1. V_O defect in amorphous In-Ga oxide, In/Ga = 3/1, 28 sampled sites that can trap electrons, Fermi level at the conduction band minimum: HSE (remark: a learned potential made the glass; not checked against measurements) site fraction with stable q = 0 11 %